(1 0 0)-oriented Y₂Sb surface (space group #139), 8.7 Å thick layer / HISS+SOC / density of states within about 0.2 eV of the Fermi energy 0.929 states/eV per atom
UAsS (space group P4/nmm), (100) surface, 9.5 Å film / hybrid DFT (HSE06) (remark: doubtful: it includes the strain energy of another functional's geometry) / surface formation energy 0.90 J m⁻²
Cd₂ZnTe₃ (space group #1), vanadium replacing Zn (site 2 of 2), 1 in every 4 substituted / r2SCAN+D3(BJ) / substitution energy 0.84 eV
Ga₈N₂As₃PSb₂ (space group #5) / DFT (PBEsol) / ΔE_f -0.23 eV/atom
Ba₂CuAgNi₂F₁₂ (space group #5) / DFT (PBEsol) (remark: doubtful) / largest single-site spin moment (m_max) 1.631 Bohr magnetons
AgAuPdSn (space group F-43m), (110) surface, 18.4 Å film / DFT (r2SCAN) / nearest-neighbor distance averaged over all atoms 2.806 angstrom / z_max − z_min of the slab's atomic positions 16.97 angstrom / minimum interatomic distance 2.725 angstrom
RuRh₂Co₂Al₅ (space group #8) / GAM / density of states within about 0.2 eV of the Fermi energy 0.211 states/eV per atom
Rb₃ZnH₅ (space group #140), Sb replacing Zn, 1 in every 4 substituted / GW (G0W0 from HSE06) (remark: doubtful) / calculated width of the largest electronic gap close to E_F 2.639 eV
Ti₂GeO₆ (space group #15) / HSEsol / calculated E_g^dir 5.505 eV
(112̄0)-oriented NbAuAl surface (space group #187), 6.6 Å thick layer / HSE12s (remark: doubtful: the smearing may have much effect on the result) / work function Φ 4.74 eV
(1 0 0)-oriented FeSO₄ surface (space group #31), 8.9 Å thick layer / hybrid DFT (HSE06) (remark: not the ground state) / nearest-neighbor distance averaged over all atoms 1.566 angstrom / z_max − z_min of the slab's atomic positions 8.236 angstrom / minimum interatomic distance 1.446 angstrom
Pt₅Cu₃ (space group #1), Zn replacing Pt (site 4 of 5), 1 in every 15 substituted / DFT (PBEsol) / substitution energy -0.84 eV
(1 1 0)-oriented MgPd₅Al₄ surface (space group #123), 8.6 Å thick layer / DFT (PBEsol) / work function Φ 4.63 eV
stannite Cu₂ZnGeS₄, W replacing Zn, 1 in every 4 substituted / DFT-LDA (remark: doubtful: the moment doesn't fit the electron count, so bands are partly filled on this k-mesh) / total spin magnetic moment of the cell 0.812 Bohr magnetons / largest single-site spin moment (m_max) 0.435 Bohr magnetons
YRu4As6P6 (space group R-3) / vdW-DF3-opt2 (remark: doubtful: it includes the strain energy of another functional's geometry) / mixing energy relative to YRu₄P₁₂ and YRu₄As₁₂ in the Im3̄ structure 28.35 meV atom⁻¹
YbPt2B (space group P6222), neutral B vacancy, 36-atom cell, from the pure elements / r2SCAN+SOC (remark: doubtful: it includes the strain energy of another functional's geometry) / defect formation energy 1.94 eV